When lanthanum bismuth oxide (LaBi3O6) (space group Ia-3, #206) is calculated with r²SCAN, the density is 8.19 g/cm³, the energy above the convex hull of competing phases is 109 meV/atom and the E_coh is 4.60 eV atom⁻¹.
When intermetallic Nb3Au (space group P4/nmm, #129) is calculated with r²SCAN, the K_0 is 182 GPa.
When Zn2SnGeP4 (space group I-4) is calculated with r²SCAN, the density is 4.36 g/cm³, the energy above the convex hull of competing phases is 7 meV/atom and the E_coh is 3.23 eV atom⁻¹.
We ran r²SCAN on Y17Ga6CmO36 (space group Cm, #8) and found that its density is 5.72 g/cm³, its energy above the convex hull of competing phases is 3 meV/atom and its E_coh is 6.65 eV atom⁻¹.
We ran HSE06 on Ac4Ga2PN5 (space group C2/c, #15) and found that its calculated minimum direct band gap is 2.08 eV and its calculated energy gap including spin-orbit interaction is 1.82 eV.
We ran HSE06 on strontium calcium magnesium nitride (SrCaMg4N4) (space group P-3m1, #164) and found that its calculated energy gap is 3.1 eV.
When KB3CN2 (space group Cmcm, #63) is calculated with r²SCAN, the density is 2.03 g/cm³, the energy above the convex hull of competing phases is -33 meV/atom and the E_coh is 6.13 eV atom⁻¹.
When a (010)-oriented intermetallic Hf4ReZn3 surface (space group Pmmm, #47) is calculated with RPBE, the Cl adsorption energy (RPBE) is -2.10 eV, the energy of adsorption of OH (GGA-RPBE) is -1.80 eV and the ΔE_Cl* − ΔE_OH* from RPBE is -0.30 eV.
We ran PBEsol against the same mixture on erbium ruthenium silicide (ErRu3Si2) (space group Imma, #74) (compare: mixture) and found that its E(compound) − E(competing-phase mixture) in PBEsol is 87 meV/atom.
When a neutral Pt-site vacancy in intermetallic Mg30Pt17Zn2 (space group P-4m2, #115) (Pt-rich) is calculated with r²SCAN, the ΔE_f is 0.5 eV.
We ran r²SCAN on lanthanum nickel boride (LaNi4B) (space group P6/mmm, #191) and found that its shear modulus is 71 GPa and its Young's modulus (Y) is 185 GPa.
When Zn3Ti2O7 (space group Cmc21) is calculated with HSE06, the calculated energy gap is 4.3 eV.
We ran r²SCAN on Th2Pd6Ge (space group Fm-3m) and found that its net magnetic moment μ is 0.0 μ_B/atom.
When TaNb7O20 (space group Immm) is calculated with r²SCAN, the net magnetic moment μ is 0.0 μ_B/atom.
When chalcopyrite magnesium silicon arsenide (space group I-42d, #122) is calculated with r²SCANh, the ΔE_f is -0.4 eV atom⁻¹.
When the (111) surface of MnCu7 (space group Fm-3m) is calculated with r²SCAN (remark: on the Cu side of (111), next to Cu), the E_a(H2(g) dissociative adsorption, r2SCAN) is 0.28 eV, the H2 dissociated-state energy with the fragments next to each other (r2SCAN meta-GGA) is -0.38 eV and the r2SCAN saddle-point energy for H2 dissociation is 0.28 eV.